Calculated properties

α-cristobalite SiO2(101) at 4.9 NH2/nm², etch step (*O)2Si(OH)2 + H2O(g) → (*O)Si(OH)3 + *OH (H2O breaking the Si-O back bond; once the site has reacted with 1 H2O), 1.63 nm² cell by HSE06-D3(BJ)//r2SCAN+rVV10 with a CCSD(T) cluster correction (remark: not checked against measurements; the surface is metastable, as it has a lower form) => E_ads = E(surface + reactant) − E(surface) − E(reactant) -0.47 eV, energy of reaction (infinitely separated reactants to product) 0.16 eV